{"formula": "Ag2BeCl4", "sg": "Fd-3m", "case": "ion: Ag, by: vacancy", "xc": "the learned potential PET-MAD (on structures that it relaxed and DFT didn't)", "migration barrier for Ag by vacancies, by a learned potential [eV]": 0.16, "migration barrier for Ag by vacancies in all three directions, by a learned potential [eV]": 0.16}